Calculated properties

pristine W(110), reaction Mo(NtBu)2(NMe2)2 → Mo(NtBu)2(NMe2)* + NMe2* (Mo(NtBu)2(NMe2)2 = bis(tert-butylimido)bis(dimethylamido)molybdenum) at a full inhibitor layer of butanethiol (bound by BuSH → C4H9* + S* + ½ H2; 2.7 per nm²), less one molecule per cell,, 1.48 nm² supercell, gas pressure 10 Pa / transition-state theory on optB88-vdW//r²SCAN+rVV10 (remark: not checked against measurements; with estimated vibrations) / Arrhenius activation energy of the reaction from the adsorbed state (250 °C): 0.58 eV / log10 of the rate constant of the reaction from the adsorbed state in s⁻¹ (250 °C): 3.6 / log10 of the reverse rate constant in s⁻¹ (250 °C): 10.8 / log10 of the forward rate per site in s⁻¹, ignoring the reverse reaction (250 °C): -0.6
clean TiN(100) surface, reaction Ru(EtCp)(dmpd) → C14H19Ru* + H* (by C-H scission, on the surface's metal atoms; Ru(EtCp)(dmpd) = (2,4-dimethylpentadienyl)(ethylcyclopentadienyl)ruthenium), 1.16 nm² supercell, gas pressure 10 Pa / transition-state theory on rev-vdW-DF2//r²SCAN+rVV10 (remark: this method missed its lab check on sticking probabilities; its electronic state is in doubt) / Arrhenius activation energy of the reaction from the adsorbed state (250 °C): 1.55 eV / log10 of the rate constant of the reaction from the adsorbed state in s⁻¹ (250 °C): -2.2 / log10 of the reverse rate constant in s⁻¹ (250 °C): 4.0 / log10 of the reaction probability per collision (250 °C): -11.8
pristine Cu(111), reaction SiMe3Cl → C3H8ClSi* + H* (by C-H scission; SiMe3Cl = chlorotrimethylsilane), 0.88 nm² supercell, gas pressure 10 Pa / transition-state theory on r²SCAN+rVV10 (remark: this method missed its lab check on sticking probabilities) / Arrhenius activation energy of the reaction from the adsorbed state (250 °C): 1.21 eV / log10 of the prefactor of the reaction from the adsorbed state in s⁻¹ (250 °C): 12.1 / log10 of the rate constant of the reaction from the adsorbed state in s⁻¹ (250 °C): 0.5 / log10 of the reverse rate constant in s⁻¹ (250 °C): 3.6 / log10 of the reaction probability per collision (250 °C): -10.5
amorphous Si₃N₄ with 4.3 NH₂ and 4.3 NH per 100 Å² of surface, reaction N-H* + Ru(EtCp)(NC4H4) → N-Ru(EtCp)* + pyrrole (Ru(EtCp)(NC4H4) = (ethylcyclopentadienyl)(pyrrolyl)ruthenium), 1.16 nm² supercell, gas pressure 10 Pa / transition-state theory on ωB97M-V//r²SCAN+rVV10 (remark: r2SCAN+rVV10 missed its lab check on sticking probabilities; its edge-sharing tetrahedra may be unusually reactive; one patch of a glass that a learned potential made; the slab has a lower form) / Arrhenius activation energy of the reaction from the adsorbed state (250 °C): 1.45 eV / log10 of the rate constant of the reaction from the adsorbed state in s⁻¹ (250 °C): -1.7 / log10 of the reverse rate constant in s⁻¹ (250 °C): 12.7 / log10 of the reaction probability per collision (250 °C): -15.5
amorphous Al2O3 with 7.2 OH per nm², reaction [C6H13S]* + Mo(CO)6 → [C6H13S]Mo(CO)5* + CO at a full inhibitor layer of hexanethiol (bound by HexSH + OH* → C6H13S* + H2O; 4.5 per nm²), 1.11 nm² cell, gas at 10 Pa / transition-state theory on rev-vdW-DF2//r²SCAN+rVV10 (remark: not checked against measurements; from a constrained structure, not a true saddle; one patch of a glass that a learned potential made; the slab has a lower form; with estimated vibrations) / Arrhenius activation energy of the reaction from the adsorbed state (250 °C): 3.05 eV / log10 of the rate constant of the reaction from the adsorbed state in s⁻¹ (250 °C): -17.2 / log10 of the reverse rate constant in s⁻¹ (250 °C): 1.0 / log10 of the reaction probability per collision (250 °C): -31.1
pristine Ru(0001), reaction Ru(tmm)(CO)3 → C7H5O3Ru* + H* (by C-H scission; Ru(tmm)(CO)3 = tricarbonyl(trimethylenemethane)ruthenium) at a full inhibitor layer of butanethiol (bound by BuSH → C4H9S* + ½ H2; 5.7 per nm²), less one molecule per cell,, 1.57 nm² supercell, gas pressure 10 Pa / transition-state theory on r²SCAN+rVV10 (remark: not checked against measurements; an unconfirmed saddle; with estimated vibrations) / Arrhenius activation energy of the reaction from the adsorbed state (250 °C): 0.93 eV / log10 of the prefactor of the reaction from the adsorbed state in s⁻¹ (250 °C): 12.5 / log10 of the rate constant of the reaction from the adsorbed state in s⁻¹ (250 °C): 3.5 / log10 of the reverse rate constant in s⁻¹ (250 °C): 4.9 / log10 of the reaction probability per collision (250 °C): -10.2
SiO₂(101) (α-cristobalite, 4.9 surface Cl/nm²), reaction Mo(CO)6 → Mo(CO)5* + CO, 1.63 nm² supercell, gas pressure 10 Pa / transition-state theory on optB88-vdW//r²SCAN+rVV10 (remark: r2SCAN+rVV10 missed its lab check on sticking probabilities) / Arrhenius activation energy of the reaction from the adsorbed state (250 °C): 1.43 eV / log10 of the rate constant of the reaction from the adsorbed state in s⁻¹ (250 °C): 0.2 / log10 of the reverse rate constant in s⁻¹ (250 °C): 10.5 / log10 of the reaction probability per collision (250 °C): -12.0
amorphous Ta2O5 with 4.7 OH per nm², reaction [C6H6N]* + MoCl5 → Cl* + [C6H6N]MoCl4 at a full inhibitor layer of aniline (bound by aniline + OH* → C6H6N* + H2O; 3.9 per nm²), less one molecule per cell,, 1.27 nm² cell, gas at 10 Pa / transition-state theory on optB88-vdW//r²SCAN+rVV10 (remark: not checked against measurements; an unconfirmed saddle; one patch of a glass that a learned potential made; the adsorbed precursor is ionized, so this holds only at about one per cell; the slab has a lower form; with estimated vibrations) / Arrhenius activation energy of the reaction from the adsorbed state (400 °C): 0.59 eV / log10 of the rate constant of the reaction from the adsorbed state in s⁻¹ (400 °C): 7.6
bare Mo(110), reaction [CH3O3S]* + MoCl5 → Cl* + [CH3O3S]MoCl4* at a full inhibitor layer of methanesulfonic acid (bound by MeSO3H → CH3SO3* + ½ H2; 5.9 per nm²), 1.54 nm² cell, gas at 10 Pa / transition-state theory on r²SCAN+rVV10 (remark: not checked against measurements; each molecule is taken to wait as the bound ion; from a constrained structure, not a true saddle; includes a rearrangement of the surface; the adsorbed precursor is ionized, so this holds only at about one per cell; the top may be a constrained point on the way into the layer; with estimated vibrations) / Arrhenius activation energy of the reaction from the adsorbed state (400 °C): 1.06 eV / log10 of the prefactor of the reaction from the adsorbed state in s⁻¹ (400 °C): 12.0 / log10 of the rate constant of the reaction from the adsorbed state in s⁻¹ (400 °C): 4.0 / log10 of the forward rate per site in s⁻¹, ignoring the reverse reaction (400 °C): 1.5
Mo native oxide, modeled as a-MoO₃ with 4.1 OH/nm², reaction O-H* + Ru(tmm)(CO)3 → O-Ru(CO)3(tmm·H)* (Ru(tmm)(CO)3 = tricarbonyl(trimethylenemethane)ruthenium) at a full inhibitor layer of (dimethylamino)trimethylsilane (bound by SiMe3(NMe2) + H* → SiC3H9* + C2H7N; 2.7 per nm²), less one molecule per cell,, 1.46 nm² supercell, gas pressure 10 Pa / transition-state theory on HSE06-D3(BJ)//r²SCAN+rVV10 (remark: not checked against measurements; a structure isn't fully relaxed; from a constrained structure, not a true saddle; one patch of a glass that a learned potential made; with estimated vibrations) / Arrhenius activation energy of the reaction from the adsorbed state (250 °C): 0.74 eV / log10 of the rate constant of the reaction from the adsorbed state in s⁻¹ (250 °C): 6.0 / log10 of the forward rate per site in s⁻¹, ignoring the reverse reaction (250 °C): -0.8
a-HfO₂ (6.7 OH/nm²), reaction O-H* + Hf(MeCp)2Me2 → O-Hf(MeCp)2Me* + CH4 (Hf(MeCp)2Me2 = dimethylbis(methylcyclopentadienyl)hafnium), 1.19 nm² supercell, gas pressure 10 Pa / transition-state theory on optB88-vdW//r²SCAN+rVV10 (remark: r2SCAN+rVV10 missed its lab check on sticking probabilities; a higher saddle may lie on the way; an approximate top, which may be no true saddle; crowded by its periodic images; one patch of a glass that a learned potential made) / Arrhenius activation energy of the reaction from the adsorbed state (250 °C): 0.88 eV / log10 of the rate constant of the reaction from the adsorbed state in s⁻¹ (250 °C): 2.6
buckled-dimer p(2×2) phase of the clean Si₀.₅Ge₀.₅ (100) face, reaction SiHCl3 → SiHCl2* + Cl*, 1.22 nm² supercell, gas pressure 10 Pa / transition-state theory on r²SCAN+rVV10 (remark: this method missed its lab check on sticking probabilities; a lower path may exist; one random arrangement of the alloy) / Arrhenius activation energy of the reaction from the adsorbed state (250 °C): 0.28 eV / log10 of the prefactor of the reaction from the adsorbed state in s⁻¹ (250 °C): 11.8 / log10 of the rate constant of the reaction from the adsorbed state in s⁻¹ (250 °C): 9.1 / log10 of the reverse rate constant in s⁻¹ (250 °C): -6.5 / log10 of the reaction probability per collision (250 °C): -3.6
Si(100)-(2×1), with one H on each dimer atom, reaction MoO2Br2 → MoOBr2(H)* + O* (in which its Mo-O bond parts, with what it took from the surface in brackets), 1.18 nm² cell, gas at 10 Pa / transition-state theory on optB88-vdW//r²SCAN+rVV10 (remark: r2SCAN+rVV10 missed its lab check on sticking probabilities) / Arrhenius activation energy of the reaction from the adsorbed state (250 °C): 0.86 eV / log10 of the rate constant of the reaction from the adsorbed state in s⁻¹ (250 °C): 3.5 / log10 of the reverse rate constant in s⁻¹ (250 °C): -3.6 / log10 of the reaction probability per collision (250 °C): -9.1